First-principles data

additional F atom in a-Mo₂C, in one cell, at the highest saddle of the easiest endless path, with nearby atoms Mo 2.04, Mo 2.06, Mo 2.24, Mo 2.36, Mo 2.49 Å away, without zero-point energy by DFT-r2SCAN (remark: not checked against measurements; a site's energy may be too low, if the glass itself settled; a most stable site has a host atom moved to another place, and a lower one may have been missed; an unconverged hop may be higher; for H in metallic glasses such barriers are mostly above the measured ones; a learned potential made the glass) → activation energy of diffusion 2.09 eV
additional O atom in a-Ru₇₂B₂₈, in one cell, at the highest saddle of the easiest endless path, with nearby atoms B 1.41, Ru 2.00, Ru 2.13, Ru 2.33, Ru 2.45 Å away, without zero-point energy by DFT-r2SCAN (remark: not checked against measurements; a most stable site has a host atom moved to another place, and a lower one may have been missed; an unconverged hop may be higher; for H in metallic glasses such barriers are mostly above the measured ones; a learned potential made the glass) → activation energy of diffusion 1.97 eV
an extra N atom in amorphous Ru70Ta30, in one cell, at the highest saddle of the easiest endless path, with nearby atoms Ru 1.97, Ru 2.00, Ru 2.01, Ru 2.09, Ta 2.13, Ta 2.59 Å away, without zero-point energy by RPBE on rescaled r²SCAN geometries (remark: not checked against measurements; the glass itself settled at a site, which makes this unsure; a most stable site has a host atom moved to another place, and a lower one may have been missed; for H in metallic glasses such barriers are mostly above the measured ones; a learned potential made the glass) → activation energy of diffusion 1.45 eV
additional O atom in a-TaB₂, not ZPE-corrected, mean across cells by DFT-r2SCAN (remark: not checked against measurements; a saddle's energy may be too low, if the glass itself settled; a most stable site has a host atom moved to another place, and a lower one may have been missed; one hop may have a higher saddle; an unconverged hop may be higher; for H in metallic glasses such barriers are mostly above the measured ones; a learned potential made the glass) → activation energy of diffusion 3.10 eV